DFT results

r2SCAN gives CuNbO3F (space group P-1) a rms displacement at 298 K (Cu, a) of 0.107 Å, a rms displacement at 298 K (Cu, b) of 0.098 Å, a rms displacement at 298 K (Cu, c) of 0.067 Å, a rms displacement at 298 K (Nb, a) of 0.063 Å, a rms displacement at 298 K (Nb, b) of 0.075 Å and a rms displacement at 298 K (Nb, c) of 0.063 Å.

r2SCAN gives BiCu3S4 (space group Pmn21) a rms displacement at 298 K (S, a) of 0.144 Å, a rms displacement at 298 K (S, b) of 0.141 Å and a rms displacement at 298 K (S, c) of 0.150 Å.

r2SCAN+U predicts that Sr2ErMoO6 (space group P21/c) has a rms displacement at 298 K (Sr, a) of 0.088 Å, a rms displacement at 298 K (Sr, b) of 0.092 Å, a rms displacement at 298 K (Sr, c) of 0.088 Å, a rms displacement at 298 K (Er, a) of 0.061 Å, a rms displacement at 298 K (Er, b) of 0.062 Å and a rms displacement at 298 K (Er, c) of 0.062 Å.

r2SCAN+rVV10 predicts that Ba3BPS7 (space group Pnma) has a rms displacement at 298 K (P, a) of 0.101 Å, a rms displacement at 298 K (P, b) of 0.096 Å, a rms displacement at 298 K (P, c) of 0.102 Å, a rms displacement at 298 K (S, a) of 0.130 Å, a rms displacement at 298 K (S, b) of 0.121 Å and a rms displacement at 298 K (S, c) of 0.121 Å.

r2SCAN predicts that yttrium orthoscandate (space group P63cm) has a rms displacement at 298 K (Y, c) of 0.071 Å, a rms displacement at 298 K (Y, perpendicular to c) of 0.060 Å, a rms displacement at 298 K (Sc, c) of 0.060 Å, a rms displacement at 298 K (Sc, perpendicular to c) of 0.064 Å, a rms displacement at 298 K (O, c) of 0.074 Å and a rms displacement at 298 K (O, perpendicular to c) of 0.074 Å.

r2SCAN+rVV10 predicts that I-copper tungsten selenide has a rms displacement at 298 K (Cu, c) of 0.150 Å, a rms displacement at 298 K (Cu, perpendicular to c) of 0.110 Å, a rms displacement at 298 K (W, c) of 0.109 Å, a rms displacement at 298 K (W, perpendicular to c) of 0.082 Å, a rms displacement at 298 K (Se, c) of 0.129 Å and a rms displacement at 298 K (Se, perpendicular to c) of 0.111 Å.

r2SCAN predicts that vanadium tetraphosphide (space group C2/c) has a rms displacement at 298 K (V, a) of 0.062 Å, a rms displacement at 298 K (V, b) of 0.063 Å, a rms displacement at 298 K (V, c) of 0.081 Å, a rms displacement at 298 K (P, a) of 0.067 Å, a rms displacement at 298 K (P, b) of 0.073 Å and a rms displacement at 298 K (P, c) of 0.078 Å.

r2SCAN+U predicts that InGa2MoO6 (space group C2/c) has a rms displacement at 298 K (In, a) of 0.080 Å, a rms displacement at 298 K (In, b) of 0.061 Å, a rms displacement at 298 K (In, c) of 0.059 Å, a rms displacement at 298 K (Ga, a) of 0.066 Å, a rms displacement at 298 K (Ga, b) of 0.069 Å and a rms displacement at 298 K (Ga, c) of 0.064 Å.